Computed values

VNaCs₂O₄ (P2₁/m, #11), neutral Cs vacancy defect (7-fold site), 32-site supercell, all Δμ = 0 relative to the elemental phases by r²SCAN+D3(BJ)-ATM (remark: doubtful: it includes the strain energy of another functional's geometry) => formation energy 5.0 eV
TiAl2 (Pmmn), (010) surface, 9.4 Å film by DFT-r2SCAN => surface energy 1.6 J/m2
CoRuHfSc(110) surface (F4̄3m, #216), 8.9 Å thick film by DFT-PBEsol => density of states within about 0.2 eV of the Fermi level 0.778 states/eV per atom
CaSrBa₂Se₄ (P2/m, #10) by DSH => computed band gap 3.4 eV
Ba₂As(100) surface (I4/mmm, #139), 4.9 Å thick film by optB88-vdW => density of states within about 0.2 eV of the Fermi level 1.466 states/eV per atom
Ag2In2Sn (P4/mbm), (101) surface, 6.1 Å film by DFT-HSE06 => computed band gap 0.0 eV
Ag₅Pt₅Sr₂ (Pmmm, #47), Au-for-Pt substitution (next to 5 Ag and 3 Pt), 1 of 10 replaced by mBEEF => density of states within about 0.4 eV of the Fermi level 0.346 states/eV per atom
V₅TiSb₂ (P4̄m2, #115) by MGGAC => density of states within about 0.4 eV of the Fermi level 0.962 states/eV per atom
HgAsP(112̄0) surface (R3m, #160), 5.1 Å thick film by DFT-r2SCAN => ionization potential 5.0 eV
Bi₄Ni(100) surface (P4/nbm, #125), 13.0 Å thick film by HISS+SOC (remark: doubtful: it includes the strain energy of another functional's geometry) => surface energy 0.3 J/m2
Bi₂MgO₆ (P4₂/mnm, #136), Mo-for-Mg substitution, 1 of 4 replaced by DFT-r2SCAN => lattice constant a 4.890 Å, lattice constant c 9.959 Å, mean distance from the doped site to its 6 nearest neighbours 1.945 Å, change in volume per atom 4.040 %
RhNi3 (P63/mmc) by DFT-r2SCAN => density of states within about 0.2 eV of the Fermi level 1.357 states/eV per atom, spin polarisation near the Fermi level -77.27 %, largest spin moment on one atom 0.920 μB
Cu₃Ir (P6₃/mmc, #194) by DFT-PBEsol => bulk modulus 212 GPa
NbTi5Si6 (Immm), As substituting for Si (site 1 of 3), 1 in 12 by HSE12 => density of states within about 0.4 eV of the Fermi level 0.348 states/eV per atom
La3RhSe2, (001) film, about 9 Å thick (on the ordered crystal's own axes), with S for the outermost Se by DFT (LDA) => density of states within about 0.2 eV of the Fermi level 0.701 states/eV per atom
GeSb₄Se₇ (P3̄m1, #164), Te-for-Se substitution (site 3 of 4), 1 of 28 replaced by r²SCAN+rVV10 => substitution energy 0.2 eV
AlZn₃ (P4/mmm, #123), Ag-for-Zn substitution (next to 4 Al and 8 Zn), 1 of 24 replaced by DFT (LDA) => density of states within about 0.4 eV of the Fermi level 0.292 states/eV per atom
tetragonal IrV, Nb-for-vanadium substitution, 1 of 16 replaced by DFT-PBEsol => density of states within about 0.4 eV of the Fermi level 1.037 states/eV per atom
YCaSeS(112̄0) surface (R3m, #160), 5.9 Å thick film by DFT (LDA) (remark: doubtful: it includes the strain energy of another functional's geometry) => surface energy 1.2 J/m2
VInSbF6 (P3), neutral F vacancy (2-fold site), 27-atom cell, from the pure elements by r²SCAN+rVV10 => formation energy 4.3 eV
Al₂CuNiLa(100) surface (P4/nmm, #129), 8.4 Å thick film by DFT-r2SCAN => density of states within about 0.2 eV of the Fermi level 0.658 states/eV per atom
Al₃Cu₃Pt₄ (P1, #1), neutral Cu vacancy defect (next to 2 Al, 4 Cu and 5 Pt), calculated in a cell of 30 atoms by SOGGA11 => density of states within about 0.4 eV of the Fermi level 0.411 states/eV per atom
Zn₆Ag₆Sr (C2/m, #12) by DFT-r2SCAN => lattice constant a 10.67 Å, lattice constant b 9.259 Å, lattice constant c 5.160 Å
Pb₃Mg₃P₂TeO₁₄ (P321, #150), F-for-O substitution (site 3 of 3), 1 of 28 replaced by DFT-PBEsol (remark: doubtful: two programs disagree under PBEsol) => substitution energy 1.2 eV
Nb5Te (Cmmm), (010) surface, 20.6 Å film by DFT-r2SCAN => mean distance to the nearest neighbour 2.858 Å, distance between the film's outermost nuclei 18.39 Å, shortest distance between two atoms 2.807 Å
Mo₅Nb₄Ti(110) surface (P4/mmm, #123), 6.8 Å thick film by HSEsol => work function 4.8 eV
Ge₄Si₁₁C (Cm, #8), neutral interstitial H atom, 32-site supercell, all Δμ = 0 relative to the elemental phases by DFT-PBEsol => formation energy -0.4 eV
CuCo₇Ta₃Ti (P3m1, #156), neutral Co vacancy defect (next to 6 Co), calculated in a cell of 36 atoms by DFT-r2SCAN (remark: doubtful) => density of states within about 0.4 eV of the Fermi level 1.071 states/eV per atom, spin polarisation near the Fermi level -7.08 %, net spin moment of the cell 29.9 μB, largest spin moment on one atom 1.676 μB
Ba2La4As3N2 (I4/mmm), (101) surface, 14.3 Å film by HISS => work function 1.6 eV
TaTiGe(001) surface (I4/mmm, #139), 14.1 Å thick film by DFT-r2SCAN => surface energy 1.5 J/m2
Rh₆Mg₂C (Fm3̄m, #225), B-for-C substitution, 1 of 4 replaced by DFT-HSE06 => substitution energy -0.8 eV
In3GaSe4 (P-6m2) by r²SCAN+D3(BJ) => computed widest gap near the Fermi level 0.883 eV, computed gap between filled and empty levels 0.883 eV